Simulation summary

According to LAK on r2SCAN geometries, a Ga atom (bonded to 5 O; 3.25 Å from the defect) at interstitial H (charge -1; as H on metal; nearest metals Ga at 1.6 Å, Ga at 1.8 Å, Zn at 2.8 Å, Ga at 3.1 Å and In at 3.2 Å) in amorphous In-Ga-Zn-O (In:Ga:Zn = 1:4:1) (remark: such values missed their lab check; a learned potential made the glass; usually not the lowest form at this charge) has a ⁷¹Ga quadrupolar coupling constant C_Q of 17.4 MHz. According to LAK on r2SCAN geometries, a Ga atom (bonded to 4 O at 1.81 to 1.87 Å) in amorphous Ga2O3 (defect-free, quenched sample 7) (remark: such values missed their lab check; a learned potential made the glass) has a ⁷¹Ga quadrupolar coupling constant C_Q of 9.7 MHz. According to LAK on r2SCAN geometries, a Ga atom (bonded to 6 O at 1.88 to 2.10 Å) in amorphous In-Ga oxide (In:Ga = 1:5) (defect-free, quenched sample 4) (remark: such values missed their lab check; a learned potential made the glass) has a ⁷¹Ga quadrupolar coupling constant C_Q of 10.9 MHz. At the r²SCAN level, a Ga atom (bonded to 4 O; 3.24 Å from the defect) at an O vacancy holding one H (charge +1; as H on metal; the missing O was bonded to 2 Ga and 1 Zn; nearest metals Zn at 1.9 Å, Ga at 2.0 Å, Ga at 2.5 Å, Ga at 3.1 Å and Ga at 3.2 Å) in amorphous Ga-Zn mixed oxide with a molar Ga-to-Zn ratio of 2:1 (remark: such values missed their lab check; a learned potential made the glass) shows a ⁷¹Ga quadrupolar coupling constant C_Q of 14.6 MHz and an EFG asymmetry parameter η of 0.76. At the LAK on r2SCAN geometries level, a Ga atom (neighbours O at 1.87, 1.87 and 1.95 Å; H at 1.56 Å; nearest metal Ga at 3.03 Å; 1.56 Å from the defect) at an O vacancy holding one H (charge +1; as H on metal; the missing O was bonded to 2 Ga and 1 Zn; nearest metals Ga at 1.8 Å, Ga at 2.2 Å, Zn at 2.4 Å, Ga at 2.9 Å and Ga at 3.1 Å) in amorphous Ga-Zn mixed oxide with a molar Ga-to-Zn ratio of 5:1 (remark: such values missed their lab check; a learned potential made the glass) shows a ⁷¹Ga quadrupolar coupling constant C_Q of -22.8 MHz and an EFG asymmetry parameter η of 0.65. According to HSE06 on r2SCAN geometries, a Ga atom (with a share of the trapped electrons; neighbours O at 1.87, 1.97 and 2.11 Å; nearest metal In at 2.64 Å; 1.78 Å from the defect) at an O vacancy (charge 0; the missing O was bonded to 2 In and 1 Ga; nearest metals In at 1.6 Å, Ga at 1.8 Å, In at 2.7 Å, Ga at 3.0 Å and Ga at 3.3 Å) in amorphous In-Ga mixed oxide with a molar In-to-Ga ratio of 1:2 (remark: such values missed their lab check; a learned potential made the glass) has a ⁷¹Ga quadrupolar coupling constant C_Q of -35.9 MHz and an EFG asymmetry parameter η of 0.35.